Simulation summary

## gas-phase dissociative ionization e⁻ + ZnH(OMe) → Zn(OMe)⁺ + H + 2 e⁻
ωB97M-V//ωB97X-D3(BJ) results
remark: not checked against measurements
thermochemical threshold at 0 K: 11.89 eV

## dissociation of TiI3* into TiI2* and I* on the Si-terminated TiSi(210) surface (lattice parameters b < c < a)
optB88-vdW//rev-vdW-DF2 results
remark: the same calculation in rev-vdW-DF2 missed its lab check; the top lies below the separated reactants or products
E_TS − E_IS, with the adsorbed reactant as initial state: 0.46 eV

## dissociation of ZrCl(NH2)3⁻ into Zr(NH2)3⁻ and Cl in the gas phase
ωB97M-V//ωB97X-D3(BJ) results
remark: not checked against measurements; the ion is at best metastable; a dipole-bound anion wouldn't show in this basis
dissociation energy D_0: 5.08 eV

## NHNH adsorbed on Ru(0001)
rev-vdW-DF2 results
remark: this method missed its lab check
adsorption energy, with more negative values meaning stronger binding: -2.61 eV
energy of formation from NH3(g) and H2(g): 0.63 eV

## reaction (Cp)* → CHCHCHCHCH* on Rh(111) precovered with 4.0 CO per nm², 1.01 nm² of surface per periodic cell
RPBE//rev-vdW-DF2 results
remark: not checked against measurements
reaction energy relative to isolated adsorbed species, without coadsorbate interactions: 0.60 eV

## Ta(NH2)Br2* → Ta(NH)Br2* + H* on the N-terminated ε-TaN(10-11) surface
optB88-vdW//rev-vdW-DF2 results
remark: the same calculation in rev-vdW-DF2 missed its lab check
E_TS − E_IS, with the adsorbed reactant as initial state: 0.94 eV

## N-for-O substitution in amorphous In-Zn oxide with 1 In to every 3 Zn, original O-site coordination: 1 Zn + 3 In at 2.02, 2.11, 2.11 and 2.45 Å, respectively
HISS results
remark: a learned potential made the glass; not checked against measurements, and a related check on crystals missed; one site in one model
E_CBM - E(+1/-1): 0.96 eV
E(+1/-1) - E_VBM: 2.01 eV

## subsurface interstitial C in stepped Mo(321), C areal density 1.8 nm⁻², energetically preferred site between 2.15 and 4.3 Å deep
rev-vdW-DF2 results
remark: this method missed its lab check on pure metals
reaction energy for CH4(g) → C(absorbed) + 2 H2(g) (negative if exothermic): 2.22 eV
energy difference ΔE with respect to C at the surface adsorption site: 1.23 eV